First-principles data

C$_{4}$SiTiW$_{2}$ (No. 156) (-1% isotropic strain within the (0001) plane) was studied in HSE06, where its minimum optical phonon frequency ω$_{min}$ at the Γ point (imaginary modes negative) equals 60.12 1/cm.
Mg2ZnY2Mn (I4mm, No. 107) was studied in HSE06, where its net magnetic moment μ equals 0.67 Bohr magnetons per atom.
C54 Ge$_{2}$Ti (No. 70) (uniaxially strained by -1.5% along [001]) was studied in PET-OMAD-S (machine-learned potential), where its minimum optical phonon frequency ω$_{min}$ at the Γ point (imaginary modes negative) equals 105.0 1/cm.
Within HSE06, AuNi$_{2}$Zn (No. 65) is found to have a bulk elastic modulus of 164 GPa.
Within HSE06+D3(BJ), GeScSe$_{3}$ (No. 148) is found to have a theoretical band gap of 1.76 eV.
Within PBEsol, Ti2S (P-3m1) (on the lattice of Zr2S) (remark: doubtful) is found to have a ⟨v$_{F}$⟩ of 1.613 10⁵ m/s and a basal-plane Drude plasma energy ħω_p of 1.525 eV.
Within r2SCAN, AlIn6GaN8 (P3m1) is found to have a ρ of 6.468 g cm⁻³, a ⟨d$_{NN}$⟩ of 2.063 Å, a lattice parameter a of 3.442 Å, a lattice parameter c of 22.46 Å and a mean Al-site bond distance (CN = 4) of 2.005 Å.
AlGa$_{3}$P$_{2}$Sb$_{2}$ (No. 5) (-3% isotropic strain within the (100) plane) was studied in LDA, where its theoretical band gap equals 0.86 eV.
CaMgSi (No. 186) was studied in r2SCAN, where its density of states N(E) averaged over approximately E$_{F}$ ± 0.2 eV equals 0.044 states/eV per atom.
Within r2SCAN, GeSnY$_{2}$ (No. 6) is found to have a ρ of 6.091 g cm⁻³, a ⟨d$_{NN}$⟩ of 2.924 Å, an average nearest-neighbor distance around Sn (CN = 9) of 3.079 Å and an average nearest-neighbor distance around Ge (CN = 9) of 3.075 Å.
Within PET-MAD-S 1.6 (machine-learned potential), Al$_{3}$GaInSb$_{5}$ (No. 160) is found to have a V/N of 30.5 Å³/atom.
Within r2SCAN, Ta3In (Pm-3n) (at 6 GPa) (remark: doubtful) is found to have a minimum optical phonon frequency ω$_{min}$ at the Γ point (imaginary modes negative) of 72.51 1/cm.
Co$_{5}$Mo (No. 65) was studied in MACE-MPA-0 (machine-learned potential), where its bulk elastic modulus equals 206 GPa.
AgAs$_{3}$Cu$_{2}$Sr$_{3}$ (No. 155) was studied in PET-OMat-S (machine-learned potential), where its V/N equals 23.9 Å³/atom.
In$_{3}$La$_{3}$Rh$_{2}$ (No. 189) was studied in TM, where its density of states N(E) averaged over approximately E$_{F}$ ± 0.2 eV equals 0.711 states/eV per atom.
Ti3Fe2Ga3 (P-62m) was studied in r²SCAN+rVV10, where its formation energy from the elements equals -0.32 eV atom⁻¹.
Mo$_{2}$NbO$_{6}$Ti (No. 146) was studied in WC, where its net magnetic moment μ equals 0.17 Bohr magnetons per atom.
LiSbTe$_{2}$ (No. 166) was studied in HLE17, where its electron effective mass m* equals 0.22 m_0.
Within PBEsol, CdMgP$_{4}$Si$_{2}$ (No. 82) is found to have a formation energy from the elements of -0.31 eV atom⁻¹.
SnSiGe4N8 (Pm) was studied in PET-OMAD-S+D3(BJ) (machine-learned potential), where its arithmetic mean of the Voigt and Reuss shear moduli equals 70.97 GPa, its Young's modulus E in the Hill approximation equals 182.7 GPa, its maximum phonon frequency at Γ (simulation cell) equals 944.0 1/cm, its alloy formation enthalpy from the Pm parent compounds SnSi$_{5}$N$_{8}$ and SnGe$_{5}$N$_{8}$ equals 14.46 meV atom⁻¹, its Poisson's ratio from the Hill-averaged bulk and shear moduli equals 0.287 and its Vickers hardness (empirical model) equals 10.72 GPa.
Within r2SCAN, AsHSr (No. 11) (+0.8% isotropic strain within the (010) plane) is found to have an energy relative to the unstrained structure of 0.606 meV atom⁻¹ and an average in-plane stress (tensile positive) of 0.538 GPa.
Within rVV10, AlGa$_{5}$Te$_{6}$ (No. 8) is found to have a reciprocal of the direction-averaged inverse hole effective mass of 0.178 m_0, an arithmetic mean of the Voigt and Reuss shear moduli of 14.96 GPa, a Young's modulus E in the Hill approximation of 37.59 GPa, a maximum phonon frequency at Γ (simulation cell) of 339.1 1/cm, an alloy formation enthalpy from the C2/m parent compounds GaTe and AlTe of -3.193 meV atom⁻¹ and a Poisson's ratio from the Hill-averaged bulk and shear moduli of 0.256.
NZr$_{4}$ (No. 65) was studied in PBEsol, where its density of states N(E) averaged over approximately E$_{F}$ ± 0.2 eV equals 0.732 states/eV per atom, its direction-averaged Drude plasma frequency equals 2.860 eV and its orientation-averaged ρλ product equals 19.94 10⁻¹⁶ Ω m².
Within LAK, TaNbMoAl (P4mm) is found to have a V/N of 17.4 Å³/atom.